compound & symmetry & case & method & remark & result \\
\hline
clean Ir(111) surface & - & band of the rock of CH3 bonded to C (mixed with the twist of CH2 bonded to C and Ir; twist of CH2 bonded to C and Zn; the highest in wavenumber of 3 such; 2 modes per cell) at the reacting site after the step ZnEt2 → ZnEt* + Et*, A$_{cell}$ = 1.0 nm² & r2SCAN+rVV10 & such values missed their lab check in r2SCAN+rVV10; noisy force constants; the product may have lower forms & harmonic vibrational frequency (intensity-weighted average) 1233 cm-1; harmonic vibrational frequency upon H-to-D isotopic substitution 969 cm-1 \\
rutile tin(IV) oxide & - & Ga at the Sn position neighboring In at the Sn position, lowest-energy structure taken separately for each charge & r²SCAN & the supercell may bias an open shell's anisotropy; not checked against measurements & strain derivative of the defect formation energy, dE_f/dε, for biaxial tension in the (001) plane, q = -1, E$_F$ at the VBM -28 meV/%; rate of change of formation energy with axial tensile strain, stress applied along [100] only, charge -1, electron chemical potential at the valence band maximum -6 meV/% \\
ferroelectric orthorhombic hafnium(IV) oxide & - & Sc at the Hf position neighboring Ta at the Hf position, charge +1, spin 1/2, about C1 symmetry, nucleus: Hf with 7 O at 2.01 to 2.24 Å, 2.24 Å from the atom with the most spin & DD-PBE0 on HSE06 geometries & the electron may be partly the host's own; the isotropic part lacks core polarization & isotropic hyperfine coupling constant of ¹⁷⁷Hf -15.0 MHz; ¹⁷⁷Hf dipolar HFC A$_{dip}$ (A∥ = A$_{iso}$ + 2A_dip) -0.67 MHz \\
gas-phase dissociative ionization e⁻ + Sn(OH)(iPr-amd) → Sn(iPr-amd) + OH⁺ + 2 e⁻ & - & iPr-amd: N,N'-diisopropylacetamidinato & B2GP-PLYP-D3(BJ)//ωB97X-D3(BJ) & not checked against measurements & reaction threshold energy from thermochemistry at 0 K 16.83 eV \\
amorphous In-Ga-Zn-O (In:Ga:Zn = 1:3:6) & - & Zn atom (bonded to 4 O and 1 H; to 4 O without the defect; 2.02 Å from the defect) at an O vacancy holding one H (charge -1; as H on metal; the missing O was bonded to 1 Ga and 3 Zn; nearest metals Ga at 1.8 Å, Zn at 2.0 Å, Zn at 2.0 Å, Zn at 2.6 Å and In at 3.3 Å) & HSE06 on r2SCAN geometries & such values missed their lab check; a learned potential made the glass; it may ionize in a larger cell; metals trap two of the electrons, and in HSE06 such forms are almost never as stable as charge +1 & ⁶⁷Zn quadrupole coupling C_Q (eQV_zz/h) 38.0 MHz \\
amorphous SiO2 with 4.1 OH per nm² & - & band of the Si-O stretch of OH bonded to Hf and Si (one mode per cell) at the reacting site before the step O-H* + (O)2HfCl2* → (O)3HfCl* + HCl (earlier: HfCl4 binds at O-H and loses Cl as HCl, then the grafted group loses Cl as HCl to another O-H), 1.5 nm² cell & rev-vdW-DF2 & one small patch, and a learned potential made the glass & mean bond distance of the stretching bonds 1.696 Å \\
α-aluminum(III) oxide & - & C at the Al position neighboring an Al vacancy defect, charge +1, spin 3/2, about C1 symmetry, nucleus: O with 4 Al at 1.87 to 2.01 Å, 10.32 Å from the atom with the most spin & DD-PBE0 on HSE06 geometries & a state with opposed spins is lower; the ground state is unsure & a$_{iso}$(¹⁷O) -9.53 MHz; A$_{dip}$(¹⁷O) (A∥ = A$_{iso}$ + 2A_dip) -7.02 MHz; ¹⁷O C$_Q$ 3.12 MHz; N↑ − N↓ in the atom's Voronoi cell 0.117 electrons \\
gas-phase dissociation Ti(NHMe)(NMe2)3⁻ → Ti(NHMe)(NMe2)2⁻ + NMe2 & - & - & ωB97M-V//ωB97X-D3(BJ) & not checked against measurements; a ground state's spin is unsure & reaction energy for dissociation at 0 K 3.74 eV \\
4H-carborundum & No. 186 & Be at the Si position neighboring vanadium at the Si position, 4H polytype, charge state -1, first Si site: 4 C neighbours at 1.88–1.89 Å, second Si site: 4 C neighbours at 1.89–1.90 Å & r²SCAN & such values missed their lab check & Si 2p ΔBE (initial state, defective minus perfect crystal, 2-atom average at 3.4 Å from the defect center) -0.59 eV; Si 2p XPS binding energy shift from the pristine host (initial-state approximation, one atom 3.7 Å away from the defect center) -0.52 eV; Si 2p ΔBE (initial state, defective minus perfect crystal, 2-atom average at 4.0 Å from the defect center) -0.61 eV; Si 2p ΔBE (initial state, defective minus perfect crystal, 2-atom average at 4.3 Å from the defect center) -0.58 eV \\
zinc-blende InP & F-43m & N on P's site next to a vacancy of P, charge 0, spin 1/2, about C1 symmetry, nucleus: In with 1 N at 2.25 Å and 2 P at 2.64 Å, with the most spin & HSE & this charge is never the stable one & N↑ − N↓ in the atom's Voronoi cell 0.356 electrons; s-orbital spin population in the atom's PAW sphere 0.135 electrons; site-projected net spin of p character (PAW sphere) 0.130 electrons; atomic d spin population ρ$_d$ (PAW sphere) 0.006 electrons \\
interstitial Ru in a-SiCN:H with 21 at.% H & - & average of the lowest-energy sites of the cells & r2SCAN+rVV10 on r2SCAN geometries & not checked against measurements; the glass is a bond-switching model; charge or spin leaves the guest in some cells; an electronic state is unsure; the guest binds to a flaw of the glass in some cells & (1+/0) donor level above the valence band 0.41 eV \\
polar o-Hf$_{0.5}$Zr$_{0.5}$O$_2$ with 6.25% of the cations replaced by Er and 1.56% of the O sites left vacant as compensation & - & uniform switching through the tetragonal structure, (001) film, ε$_{biax}$ = +2%, one quasirandom Hf$_{15}$Zr$_{15}$Er$_2$O$_{63}$ cell & r2SCAN+rVV10 & the tetragonal structure is no minimum here, so the path may pass by others & mean displacement of the anion sublattice relative to the cation sublattice 0.496 Å; effective charge of an anion over its travel -1.87 e \\
rutile titanium(IV) oxide & - & Zn at the Ti position, N↑ − N↓ equivalent to 1 μB at q = -1 and 0 μB at q = -2 & DD-r2SCAN & one charge is never the lowest (negative U); depends on the cell's size; from an extrapolated curve; such values missed their lab check & relaxation energy in charge state -1, from the equilibrium geometry of charge state -2 1.25 eV; Huang-Rhys parameter for charge state -1, from the relaxed geometry of charge state -2 34 \\
clean monoclinic ZrO$_2$($\bar{1}$11) slab & - & O atom (bonded to H and C, and to Zr of the surface; donating an H bond to O) of intact adsorbed EtCOOH, at a coverage of 0.75/nm² & PBEsol ΔSCF on r2SCAN+rVV10 geometries & not checked against measurements; at best metastable, as a reacted form is lower; a bond of the surface opens & core-level O 1s binding-energy shift (relative to O bonded to H and C in gaseous EtCOOH) -2.39 eV \\
interstitial O near the a-HfO$_2$/a-InGa$_3$Zn$_2$O$_8$ interface & - & 0.4 Å into the amorphous InGa3Zn2O8 from interface 2, bonded to 1 Ga + 1 Hf + 1 O at charge 0, bonded to 1 Ga + 2 Hf + 1 Zn at charge -2 & HSE & one site in one model; shallow levels aren't counted & lowest-formation-energy charge state with the Fermi level at the valence band edge of amorphous InGa$_3$Zn$_2$O$_8$ 0.00 e; stable charge q with the Fermi energy at the amorphous InGa$_3$Zn$_2$O$_8$ conduction-band edge -2 e \\
amorphous In-Ga-Zn-O (In:Ga:Zn = 5:1:3) & - & O atom (bonded to 1 In and 2 Zn at 1.90 to 2.05 Å), pristine, quenched model 5 & HSE06 on r2SCAN geometries & such values missed their lab check; a learned potential made the glass & ¹⁷O quadrupolar coupling constant C_Q 4.65 MHz \\
elementary step Al(CH$_3$)$_2$* → Al(CH$_3$)* + CH$_3$* over the Al/Co termination of CoAl(110) after deposition of 14.3 Al atoms per nm² & - & lateral cell area: 0.91 nm² & harmonic transition-state theory on r2SCAN+rVV10//rev-vdW-DF2 & the same calculation in rev-vdW-DF2 missed its lab check on clean surfaces' barriers; no saddle, as the path falls straight to the products; the slab's lower magnetic state isn't used & common logarithm of the rate constant of the back reaction in s⁻¹ per site, at 300 °C and unit coverages 2.4 \\
orthorhombic diantimony trisulfide & - & N at the S position, Wyckoff position 4c, coordinated by 3 Sb at an average distance of 2.75 Å & r2SCAN+rVV10 & - & shortest N–S separation, defect charge +5 1.54 Å; displacement of N from the lattice site in charge state +5 0.61 Å; shortest N–S separation, defect charge +4 1.57 Å; displacement of N from the lattice site in charge state +4 0.51 Å; shortest N–Sb separation, defect charge -1 2.11 Å; displacement of N from the lattice site in charge state -1 0.74 Å \\
protolytic elimination of H$_2$ from SiH$_2$I$_2$ + HN(CH$_3$)$_2$ to form SiHI$_2$N(CH$_3$)$_2$ in the gas phase & - & - & transition-state theory with Eckart tunneling on CCSD(T)//ωB97X-D3(BJ) & the same calculation in ωB97M-V missed its lab check on rates; its basis overbinds saddles with such heavy atoms, so the barrier is probably too low & log₁₀ of the rate coefficient in cm³ molecule⁻¹ s⁻¹ at 100 °C in the high-pressure limit -30.5; log₁₀ of the rate coefficient in cm³ molecule⁻¹ s⁻¹ at 200 °C in the high-pressure limit -27.4; log₁₀ of the rate coefficient in cm³ molecule⁻¹ s⁻¹ at 300 °C in the high-pressure limit -25.2; log₁₀ of the rate coefficient in cm³ molecule⁻¹ s⁻¹ at 400 °C in the high-pressure limit -23.6 \\
amorphous In-Ga oxide (In:Ga = 3:1) & - & O atom (bonded to 2 In and 1 Ga at 1.83 to 2.20 Å), defect-free, quenched sample 6 & HSE06 on r2SCAN geometries & such values missed their lab check; a learned potential made the glass; the sign means little, as η is near 1 & ¹⁷O quadrupolar coupling constant C_Q -3.64 MHz \\
amorphous In-Ga-Zn oxide (In:Ga:Zn = 2:1:3) & - & Ga atom (bonded to 4 O; 3.79 Å from the defect) at interstitial H (charge -1; as H on metal; nearest metals In at 1.9 Å, In at 2.0 Å, In at 3.0 Å, Zn at 3.5 Å and Zn at 3.6 Å) & LAK on r2SCAN geometries & such values missed their lab check; a learned potential made the glass; usually not the lowest form at this charge; includes a lasting rearrangement of the glass & nuclear quadrupole coupling constant C_Q of ⁷¹Ga 11.6 MHz \\
tetragonal SrTiO$_3$(001) with a SrO top layer, originally bare, after O-to-F substitution of 9.9 O per nm² at 2 F per replaced O & - & A = 1.21 nm² per surface cell & RPBE//r2SCAN+rVV10 & a rebuilt layer, which a real surface needn't reach & vacuum level shift relative to the unmodified surface, referenced to the electrostatic potential deep in the slab 1.55 eV \\
Rh & Fm-3m & free-standing 1.21 nm thick (110) film, 9 atomic layers, with 9.8 F atoms/nm² adsorbed in an ordered layer on the top face & r²SCAN & this method missed its lab check on elements' work functions; magnetic here, unlike the bulk, perhaps spuriously & (Φ$_{top}$ + Φ$_{bottom}$)/2 5.90 eV \\
hexagonal lanthanum sesquioxide & - & Sc at the La position, q = 0 & r²SCAN & - & q$_{Bader}$(O) averaged over 4 atoms 2.0 Å from the defect center -1.37 e; q$_{Bader}$(O) averaged over 3 atoms 3.2 Å from the defect center -1.43 e; q$_{Bader}$(La) averaged over 3 atoms 3.5 Å from the defect center 2.09 e; q$_{Bader}$(La) averaged over 5 atoms 3.9 Å from the defect center 2.10 e \\